Calculated properties

L12 YIn₃ by PBEsol → density of states within about 0.2 eV of the Fermi level 0.443 states/eV per atom, mean Fermi velocity 7.244 10⁵ m/s, Drude plasma energy (mean over directions) 6.419 eV, resistivity times mean free path, ρλ (mean over directions) 10.95 10⁻¹⁶ Ω m²
CsCl-type LiAg [Pm-3m] by rSCAN → density of states within about 0.2 eV of the Fermi level 0.274 states/eV per atom
Ga3PBi2 [I-4m2] by r2SCAN (remark: doubtful) → density of states within about 0.2 eV of the Fermi level 0.044 states/eV per atom
hafnium zirconium titanium nitride (HfZr₂TiN₄) [No. 123] by PBEsol → density of states within about 0.2 eV of the Fermi level 0.378 states/eV per atom, shear modulus (Hill average) 170.2 GPa, Young's modulus (Hill average) 423.7 GPa, elastic constant C11 616.8 GPa, elastic constant C12 106.7 GPa, elastic constant C13 106.6 GPa
bcc tin by PBE+D3(BJ) → density of states within about 0.2 eV of the Fermi level 0.574 states/eV per atom, mean Fermi velocity 14.91 10⁵ m/s, Drude plasma energy (mean over directions) 11.62 eV, resistivity times mean free path, ρλ (mean over directions) 5.689 10⁻¹⁶ Ω m², energy relative to the β-tin structure 26.03 meV/atom
nickel cadmium nitride (Ni₃CdN) [No. 221] by PBE → density of states within about 0.2 eV of the Fermi level 0.642 states/eV per atom
molybdenum phosphide [No. 187] by PBEsol → density of states within about 0.2 eV of the Fermi level 0.383 states/eV per atom, mean Fermi velocity 6.318 10⁵ m/s, Drude plasma energy (mean over directions) 5.561 eV, Drude plasma energy (in the basal plane) 5.260 eV, Drude plasma energy (along c) 6.118 eV, resistivity times mean free path, ρλ (mean over directions) 10.97 10⁻¹⁶ Ω m²
LiRuAl2 [Fm-3m], on the lattice of LiRuGa2 by r2SCAN → density of states within about 0.2 eV of the Fermi level 0.364 states/eV per atom, mean Fermi velocity 7.685 10⁵ m/s